{"compound": "baddeleyite-type HfO2", "system": "V_O center, O site type: 4 × Hf at mean 2.20 Å, spin polarization 1 μB at q = +1 and 0 μB at q = 0, metastable minimum used for q = +1", "method": "DD-r2SCAN", "remark": "such barriers missed their lab check, and real ones can be far lower", "classical capture barrier from the configuration-coordinate curves (electron capture at charge +1) [eV]": 0.50, "Marcus capture barrier (electron capture at charge +1) [eV]": 0.46}